Within r2SCAN meta-GGA, OsRa$_3$O$_6$ (space group I4/m, No. 87) is found to have an Os 5d orbital occupancy per atom of 5.0, an occupied Os 5d band centre relative to E$_F$ of -5.12 eV, an O 2p orbital occupancy per atom of 5.1 and an occupied O 2p band centre relative to E$_F$ of -3.20 eV.

Within r2SCAN meta-GGA, Ho$_2$Te$_4$O$_{11}$ (space group C2/c, No. 15) is found to have an O 2p orbital occupancy per atom of 5.0 and an oxygen 2p band centre (filled states only, valence band top at zero) of -2.66 eV.

AgSc$_6$Te$_2$ (space group P-62m, No. 189) was studied in r2SCAN meta-GGA, where its Sc 3d orbital occupancy per atom equals 2.0, its occupied Sc 3d band centre relative to E$_F$ equals -1.34 eV, its Ag 4d orbital occupancy per atom equals 9.7, its occupied Ag 4d band centre relative to E$_F$ equals -5.72 eV, its Te 5s orbital occupancy per atom equals 1.7 and its occupied Te 5s band centre relative to E$_F$ equals -12.76 eV.

HoNi9In2 (space group P4/mbm) was studied in r2SCAN meta-GGA, where its In 5p orbital occupancy per atom equals 2.5 and its occupied In 5p band centre relative to E$_F$ equals -4.02 eV.

Within r2SCAN meta-GGA, Ti$_2$AgS$_4$ (space group C2/m, No. 12) is found to have an Ag 4d orbital occupancy per atom of 9.8, an occupied Ag 4d band centre relative to E$_F$ of -4.34 eV, a Ti 3d orbital occupancy per atom of 2.7, an occupied Ti 3d band centre relative to E$_F$ of -3.55 eV, a S 3p orbital occupancy per atom of 4.7 and an occupied S 3p band centre relative to E$_F$ of -3.98 eV.

Within r2SCAN meta-GGA, Rb5AlMo4O16 (space group P1) is found to have an O 2p orbital occupancy per atom of 4.8 and an oxygen 2p band centre (filled states only, valence band top at zero) of -2.19 eV.

Ga$_2$Zr$_5$Si$_2$ (space group Cmce, No. 64) was studied in r2SCAN meta-GGA, where its Si 3p orbital occupancy per atom equals 2.9 and its occupied Si 3p band centre relative to E$_F$ equals -3.03 eV.

Ir$_4$ZrSr$_2$Ge$_3$ (space group P-4m2, No. 115) was studied in r2SCAN meta-GGA, where its Ge 4p orbital occupancy per atom equals 3.0 and its occupied Ge 4p band centre relative to E$_F$ equals -3.88 eV.

PaNaRb$_2$Te$_4$ (space group P2/m, No. 10) was studied in r²SCAN+rVV10, where its Rb 4p orbital occupancy per atom equals 6.0, its rubidium 4p band centre (filled states only, valence band top at zero) equals -11.07 eV, its Pa 6d orbital occupancy per atom equals 2.8, its Pa 5f orbital occupancy per atom equals 1.7, its protactinium 5f band centre (filled states only, valence band top at zero) equals -0.86 eV and its Te 5s orbital occupancy per atom equals 1.7.

Within r2SCAN meta-GGA, HfZrFe2Ir2Al2 (space group P-4m2) is found to have an Ir 5d orbital occupancy per atom of 8.0, an iridium 5d band centre (filled states only, valence band top at zero) of -3.50 eV, an Al 3p orbital occupancy per atom of 2.4 and an aluminum 3p band centre (filled states only, valence band top at zero) of -3.57 eV.

Within r²SCAN+rVV10, VPd$_2$Te$_6$ (space group C2/m, No. 12) is found to have a Te 5p orbital occupancy per atom of 4.2 and an occupied Te 5p band centre relative to E$_F$ of -3.05 eV.

HoNaCs$_2$Cl$_6$ (space group Fm-3m, No. 225) was studied in r²SCAN+rVV10, where its Cs 5p orbital occupancy per atom equals 6.0, its cesium 5p band centre (filled states only, valence band top at zero) equals -5.80 eV, its Ho 5d orbital occupancy per atom equals 1.7, its Cl 3p orbital occupancy per atom equals 5.6 and its chlorine 3p band centre (filled states only, valence band top at zero) equals -1.00 eV.